Simulation summary

Task: estimate the optB88-vdW//r²SCAN+rVV10 result for the reaction MoCl5 → MoCl4* + Cl* at a full inhibitor layer of 3-hexyne (bound by hexyne → C6H9* + ½ H2; 3.2 per nm²) on clean distorted cubic-phase TaN(100) (1.54 nm² supercell) (remark: not checked against measurements; from a constrained structure, not a true saddle; its electronic state is in doubt; the ideal slab's distortion is peculiar to this cell; the inhibitors move aside, over an unknown barrier; the top may be a constrained point on the way into the layer).
Answer: ETS relative to the separated reactants 0.19 eV and TS energy on the inhibited surface relative to that on the uninhibited surface, each at its best site 6.93 eV

Q: What does r²SCAN+rVV10 give for tetrakis(dimethylamido)hafnium adsorbed on a full inhibitor layer of 1,3-diisopropylimidazol-2-ylidene (bound by IiPr → C9H15N2* + ½ H2; 1.9 per nm²) on clean Ru(0001) (1.57 nm² supercell)?
A: The shortest intermolecular H···H contact (molecule to inhibitor) is 2.19 Å, the precursor Hf height relative to the top of the undisturbed layer (highest heavy atom) is 2.9 Å and the net Bader charge on the adsorbed molecule is 0.01 e.

Q: What does r²SCAN+rVV10 give for MoCl5 adsorbed on a full inhibitor layer of (3-aminopropyl)triethoxysilane (bound by APTES → SiC7H18NO2* + C2H5O*; 1.3 per nm²), less one molecule per cell, on clean W(110) (1.48 nm² supercell) (remark: not checked against measurements)?
A: The molecular adsorption energy (negative if bound) is -7.13 eV.

Task: estimate the transition-state theory on optB88-vdW//r²SCAN+rVV10 result for the reaction O-[C3H9Si]* + ZrCp(NMe2)3 → O-Zr(C5H5)(NMe2)2* + [C3H9Si]NMe2 (ZrCp(NMe2)3 = (cyclopentadienyl)tris(dimethylamido)zirconium) at a full inhibitor layer of (dimethylamino)trimethylsilane (bound by SiMe3(NMe2) + H* → SiC3H9* + C2H7N; 2.8 per nm²), less one molecule per cell, on amorphous SiO2 surface bearing 4.1 OH groups per nm² (1.45 nm² supercell, gas pressure 10 Pa) (remark: not checked against measurements; a higher saddle may lie on the way; from a constrained structure, not a true saddle; one patch of a glass that a learned potential made; the slab has a lower form; with estimated vibrations).
Answer: log10 of the first-order rate constant for reaction of the adsorbed species, in s⁻¹, at 250 °C -15.7

Task: estimate the rev-vdW-DF2//r²SCAN+rVV10 result for the reaction Mo(PhEt)2 → Mo(PhEt)* + PhEt* (Mo(PhEt)2 = bis(ethylbenzene)molybdenum) at a full inhibitor layer of butanal (bound by butanal → C4H7O* + ½ H2; 5.6 per nm²), less one molecule per cell, on TiN (100), bare (1.78 nm² supercell) (remark: not checked against measurements; from a constrained structure, not a true saddle).
Answer: ETS relative to the separated reactants 7.77 eV and TS energy on the inhibited surface relative to that on the uninhibited surface, each at its best site 7.56 eV

Q: What does transition-state theory on HSE06-D3(BJ)//r²SCAN+rVV10 give for the reaction Ru(cymene)* + H2 → RuH(cymene)* + H* (with that H on an atom that held the fragment) on amorphous MoO3 with 4.1 OH per nm² (a model of molybdenum's native oxide), carrying the product of Ru(cymene)(chd) → Ru(cymene)* + chd (1.46 nm² supercell, gas pressure 10 Pa) (remark: not checked against measurements; a lower path may exist; from a constrained structure, not a true saddle; includes a rearrangement of the surface; one patch of a glass that a learned potential made; the precursor's own reaction is doubtful; with estimated vibrations)?
A: The activation energy of the reaction from the adsorbed state, from the local Arrhenius slope at 250 °C is 0.22 eV, the log10 of the first-order rate constant for reaction of the adsorbed species, in s⁻¹, at 250 °C is 12.0 and the log₁₀ of the forward reaction rate per surface site (s⁻¹) at 250 °C, back reaction ignored is 5.2.

Q: What does transition-state theory on rev-vdW-DF2//r²SCAN+rVV10 give for the reaction Hf(NMe2)4 → Hf(NMe2)3* + NMe2* (Hf(NMe2)4 = tetrakis(dimethylamido)hafnium) at a full inhibitor layer of butanethiol (bound by BuSH → C4H9S* + ½ H2; 5.9 per nm²), less one molecule per cell, on clean Cu(100) (1.01 nm² supercell, gas pressure 10 Pa) (remark: not checked against measurements; a surface atom is drawn up, over an unknown barrier; from a constrained structure, not a true saddle; its electronic state is in doubt; the final products' energy is unknown; the reference layer relaxed to a lower form; with estimated vibrations)?
A: The common logarithm of the net per-site reaction rate in s⁻¹ at 150 °C, competition from other reactions ignored is -49.4, the common logarithm of the net per-site reaction rate in s⁻¹ at 250 °C, competition from other reactions ignored is -41.0 and the common logarithm of the net per-site reaction rate in s⁻¹ at 350 °C, competition from other reactions ignored is -35.2.

Q: What does transition-state theory on r²SCAN+rVV10 give for the reaction O-H* + Ru(dmbd)(CO)3 → O-Ru(CO)3(dmbd·H)* (Ru(dmbd)(CO)3 = tricarbonyl(2,3-dimethylbutadiene)ruthenium) on ZnO(0001) (wurtzite, hydroxylated, bridging OH 5.6/nm²) (1.08 nm² supercell, gas pressure 10 Pa) (remark: this method missed its lab check on sticking probabilities; a lower path may exist; a lower, reacted state exists; the polar slab has an unscreened field; with estimated vibrations)?
A: The log10 of the prefactor of the reaction from the adsorbed state in s⁻¹ at 250 °C is 11.8 and the log10 of the first-order rate constant for reaction of the adsorbed species, in s⁻¹, at 250 °C is -3.8.